Calculated properties

With ωB97M-V without VV10//ωB97X-D3(BJ), we obtain for gaseous GeF(NH2) (name: amidofluorogermanium) a dipole moment of 2.60 D.
With ωB97M-V without VV10//ωB97X-D3(BJ), we obtain for gaseous GeMe(vinyl) (name: methyl(vinyl)germanium) a dipole moment of 0.83 D.
Calculations on gaseous Lu(C2H12B2N)3(thf) (C2H12B2N has SMILES [BH3-][N+]([BH3-])(C)C) (from the crystal with space group P21/c, 4 formula units per primitive cell) with rev-vdW-DF2 yield a dipole moment of 5.33 D, an average lutetium–oxygen bond length of 2.349 Å and an average lutetium–boron bond length of 2.770 Å.
Calculations on gaseous GaMe2(Me-amd) (name: (N,N'-dimethylacetamidinato)dimethylgallium) with ωB97M-V without VV10//ωB97X-D3(BJ) yield a dipole moment of 2.98 D.
Calculations on gaseous P(OH)3 with PBE0-D3(BJ) yield a dipole moment of 1.72 D, a HOMO level of -7.35 eV, a theoretical frontier orbital energy gap of 7.05 eV, a zero-point energy (ZPE) of 114.3 kJ mol⁻¹, a standard molar entropy at 298 K of 311 J/(mol K) and a harmonic vibrational frequency of the most intense IR band of 866 cm-1.
With PBE0-D3(BJ), we obtain for gaseous [Mg(NEt2)2]2 a dipole moment of 0.47 D, a HOMO level of -4.99 eV, a theoretical frontier orbital energy gap of 4.67 eV, a zero-point energy (ZPE) of 1455.9 kJ mol⁻¹, a standard molar entropy at 298 K of 815 J/(mol K) and a harmonic vibrational frequency of the most intense IR band of 2911 cm-1.
With ωB97M-V without VV10//ωB97X-D3(BJ), we obtain for gaseous AlCl3(py) (name: trichloro(pyridine)aluminium) a dipole moment of 8.90 D.
With ωB97M-V without VV10//ωB97X-D3(BJ), we obtain for gaseous NiI2 (name: nickel diiodide) a dipole moment of 0.00 D.